Calculated properties

[HSE06] Li₃Ho₂ErSe₆ (C2/m) (remark: 4f levels left out): calculated E_gap = 2.4 eV